Computed values

Formula  System  Method  Cell length a [Å]  b [Å]  Lattice constant c [Å]  Average distance from the impurity site to the 7 nearest atoms [Å]  Change in cell volume per atom [%]
β-TaNO  Al substituting for Ta, 1 out of 8  HSE  5.016  4.897  5.247  2.034  -0.153